Computed values

Crystal; Symmetry; Method; Result
SrYAu2Si2; P-6m2; DFT (r2SCAN); B0 81 GPa
MgO4TiZn; Imma; DFT (r2SCAN); cell volume per atom 10.6 Å³ per atom